Simulation summary

HfTi2GaB in P4/mmm, #123
functional: BEEF-vdW
bulk elastic modulus: 128 GPa

CaLiScIn in F-43m, #216
functional: GGA-PBEsol
electronic DOS in a window of about ±0.2 eV centered on the Fermi energy: 0.725 states/eV per atom
average electron speed at the Fermi level: 3.030 10⁵ m/s

AcGaF6 in R-3m, #166, at 8 GPa
functional: GGA-PBEsol
lowest q = 0 optical phonon frequency ν_opt (minus sign if imaginary): -95.67 1/cm

CrNi2Ag in P4/mmm, #123, at 10 GPa
functional: GGA-PBEsol
average volume per atom: 11.6 Å^3/atom

NbO in Pm-3m, +1% uniaxial strain along [111]
functional: WC
electronic DOS in a window of about ±0.2 eV centered on the Fermi energy: 0.385 states/eV per atom

Sr2BiSbO6 in R-3, at 2 GPa
functional: r²SCAN
average volume per atom: 14.6 Å^3/atom

Pt4GaSi in P4/mmm, #123
functional: HSE12s+SOC
electronic DOS in a window of about ±0.2 eV centered on the Fermi energy: 0.128 states/eV per atom

SrCaAuSb in I-4m2, #119
functional: WC
average volume per atom: 27.4 Å^3/atom

Cd7Se6Te in R3m, #160
functional: r2SCAN+SOC
remark: doubtful: it includes the strain energy of another functional's geometry
E_f: -0.72 eV atom⁻¹

Na2TlNbO4 in I-42m, #121
functional: GGA-PBEsol
average volume per atom: 16.3 Å^3/atom

lithium stannate in C2/c, #15
functional: r²SCAN
calculated VBM–CBM gap: 2.95 eV

ordered Mg0.2Zn0.8Se0.8Te0.2 in Imm2, #44
functional: r²SCAN
remark: without LO-TO splitting
ω_max(Γ): 326 1/cm

ScNbMoGa in P4mm, -0.5% biaxial strain in the (110) plane
functional: r²SCAN
strain along the (110) plane normal: 0.455 %

TiPd3Si8 in Pm-3m, #221, on the lattice of NiPd3Si8
functional: HSE
remark: without LO-TO splitting
ω_max(Γ): 442 1/cm

MgCd2WO6 in R3, #146, on the lattice of MgZn2WO6
functional: HSE
calculated minimum direct energy gap: 4.527 eV

Ti3TaN in Pm-3m, #221
functional: rev-vdW-DF2
E_f: -0.79 eV atom⁻¹